At the r2SCAN+rVV10 level, Fddd TiSi2(001) on Fm-3m CaO(100) shows a shortest distance across of 2.01 Å and an interface dipole of 2.38 eV.
According to r2SCAN+rVV10, In(001)/SrMg₂As₂(101̄1), coincidence cell 4 (remark: this method failed a lab check: work of separation) has a work of separation of 0.691 J/m².
At the r2SCAN+rVV10 level, KF(100)/AgScO₂(011̄2) shows a work of separation of 0.508 J/m², a shortest distance across of 2.12 Å and an interface dipole of -2.05 eV.
According to r2SCAN+rVV10, Fm-3m SrF2(110) on Fm-3m PbS(110), fit 4 has a work of separation of 0.590 J/m², a shortest distance across of 2.79 Å and an interface dipole of -0.980 eV.